{"compound": "CuPt-type InGaAs2", "system": "under biaxial strain of -0.5% in the (0001) plane", "method": "GGA-PBEsol", "remark": "without LO-TO splitting", "top zone-centre optical mode [1/cm]": 252}
{"compound": "10H-ZnS", "space_group": "No. 186", "system": "external pressure of 1.5 GPa", "method": "r2SCAN+D3(BJ)-ATM", "computed bandgap [eV]": 2.85, "experiment": "ZnS (sphalerite, F-43m) at ambient pressure: band gap 3.6 eV"}
{"compound": "ZnSiN2", "space_group": "No. 156", "system": "external pressure of 5 GPa", "method": "r²SCAN", "crystal density [g/cm3]": 4.949, "mean nearest-neighbour distance [Å]": 1.764, "min. NN distance for Zn [Å]": 1.927}
{"compound": "YSc2Ga3N6", "space_group": "Cm", "method": "LDA", "hole effective mass (harmonic mean over directions) [m0]": 0.718}
{"compound": "ZrGeSiO6", "space_group": "No. 3", "method": "rigid-ion Morse (force field)", "lowest zone-center optical phonon frequency (negative if imaginary) [1/cm]": -38.94}
{"compound": "Al2NP", "space_group": "No. 156", "method": "PBE0", "computed direct gap Eg,dir [eV]": 0.829}
{"compound": "WTe2", "system": "sheet", "method": "rSCAN", "IP [eV]": 4.90}
{"compound": "PtSeTe", "space_group": "No. 164", "system": "P-3m1 ordered phase, 25% dissimilar pairs", "method": "r2SCAN+D3(BJ)", "density of states within about 0.4 eV of the Fermi energy [states/eV per atom]": 0.289, "relative energy vs. the P-3m1 ordering with 50% heteroatomic pairs [meV per atom]": 7.983}
{"compound": "Ge5Si3", "space_group": "P3m1", "method": "GFN1-xTB (tight binding)", "average volume per atom [A^3/atom]": 23.4}
{"compound": "WSSe", "space_group": "No. 164", "system": "under biaxial strain of +1% in the (0001) plane", "method": "PBE+D3(BJ)", "unit-cell edge length a [Å]": 3.246, "unit cell dimension c [Å]": 24.82, "crystal density [g/cm3]": 8.649, "mean nearest-neighbour distance [Å]": 2.458, "shortest Se–X distance (X in the first shell) [Å]": 2.535, "longest Se–neighbour distance in the first coordination sphere [Å]": 2.535}
{"compound": "SnSSe", "space_group": "No. 186", "system": "under biaxial strain of +1.6% in the (0001) plane", "method": "PBE+D3(BJ)", "unit-cell edge length a [Å]": 3.814, "unit cell dimension c [Å]": 11.60, "crystal density [g/cm3]": 5.223, "mean nearest-neighbour distance [Å]": 2.660, "shortest Sn–X distance (X in the first shell) [Å]": 2.632, "longest Sn–neighbour distance in the first coordination sphere [Å]": 2.718}
{"compound": "RbLaOSe", "space_group": "No. 25", "method": "MACE-MPA-0 (machine-learned potential)", "average volume per atom [A^3/atom]": 33.0}